Li₅Sc₃ (Cmmm, No. 65) was studied in HSE12s, where its theoretical electronic band gap equals 0.00 eV.